First-principles data

NbSiC₂, (112̄0)-oriented film, roughly 8 Å in thickness, outermost Nb sites occupied by W
functional: r²SCAN
work function Φ: 4.57 eV

ScIn2GaN4 (R-3m), (11-20) surface, 6.4 Å film
functional: r²SCAN
remark: doubtful: it includes the strain energy of another functional's geometry
surface formation energy: 1.86 J/m^2

ordered MoS₀.₅Te₁.₅ (#156), neutral molybdenum vacancy (next to 3 S and 3 Te), supercell size: 24 atoms
functional: LDA
remark: doubtful
net spin magnetic moment per cell: 0.000 Bohr magnetons

NbWMo₂S₈ (#8), 2D form, 2L
functional: rev-vdW-DF2
density of electronic states g(E) within roughly 0.2 eV on either side of the Fermi level: 0.305 states/eV per atom

corundum-type In2O3 (R-3c), (0001) surface, 9.8 Å film
functional: rev-vdW-DF2
remark: doubtful: it includes the strain energy of another functional's geometry
surface formation energy: 1.31 J/m^2

Zn₂Al₃ (010) surface (#71), d_slab = 21.3 Å
functional: PBEsol
work function Φ: 4.11 eV

InGaAs2 (Cm), (010) surface, 6.2 Å film
functional: PET-OMAD-S (machine-learned potential)
surface formation energy: 0.58 J/m^2

HfTa₂NbC₄ (#12)
functional: PBEsol
lowest q = 0 optical phonon frequency ν_opt (minus sign if imaginary): 116.5 1/cm

ordered WGe₀.₅Si₁.₅ (#65), neutral tungsten vacancy (next to 10 Si), supercell size: 24 atoms
functional: PBE
density of electronic states g(E) within roughly 0.4 eV on either side of the Fermi level: 0.232 states/eV per atom

α-Co (#194), substitutional silver, 6.25% Ag doping, -1.2% biaxial strain in the (0001) plane
functional: PBEsol
cell parameter a: 2.425 angstrom
unit cell dimension c: 4.073 angstrom
average distance from the dopant site to its 12 nearest neighbors: 2.508 angstrom
relative variation of the volume per atom: 2.157 %

GaAlTeO6 (P-421m)
functional: r²SCAN
formation energy per atom: -2.02 eV/atom

TiCo (110) surface (#221), d_slab = 6.2 Å
functional: PBEsol
surface formation energy: 2.04 J/m^2

GeHfSiN₄ (#6)
functional: PBEsol
remark: doubtful: the cell and its end members may not have kept one structure
energy relative to the composition-weighted average of GeSi₂N₄ and GeHf₂N₄ in their Pm forms: 37.65 meV/atom

CdZnGa₄O₈ (#12)
functional: PBE
formation energy per atom: -1.60 eV/atom

CaTaO₃ (#221), neutral calcium vacancy, 40-atom supercell, referenced to the pure elements
functional: PBEsol
remark: doubtful
energy of formation: 0.06 eV

Ba₃SrHg₂Bi₄ (#8)
functional: PBE
density of electronic states g(E) within roughly 0.4 eV on either side of the Fermi level: 0.237 states/eV per atom

vacancy-ordered double perovskite Cs₂PbCl₆, antimony dopant on a lead site, site fraction 1/4
functional: PBEsol
calculated widest band gap in the vicinity of the Fermi level: 3.252 eV
calculated gap between the highest occupied and lowest unoccupied levels: 0.000 eV

Hf₃SSe₅ (#8)
functional: r²SCAN+D3(BJ)
formation energy per atom: -1.61 eV/atom

PbSO₃ (#62)
functional: optB88-vdW
remark: doubtful: it includes the strain energy of another functional's geometry
formation energy per atom: -1.54 eV/atom
observed: formation enthalpy -657 kJ/mol, or -1.36 eV/atom (298.15 K)

ordered AlP₀.₅As₀.₅ (#1)
functional: r²SCAN
remark: doubtful
me*: 0.32 m_0

Cu2SnS3 (Cc), (010) surface, 5.6 Å film
functional: r²SCAN
work function Φ: 4.96 eV

ordered Zr₀.₅Ti₀.₅N (010) surface (#59), d_slab = 8.9 Å
functional: optB86b-vdW
density of electronic states g(E) within roughly 0.2 eV on either side of the Fermi level: 0.456 states/eV per atom

PtNi₂ (#10)
functional: PBEsol
net spin moment: 0.53 μB per atom

PtCoO₂ (112̄0) surface (#166), d_slab = 8.4 Å
functional: LDA
work function Φ: 4.81 eV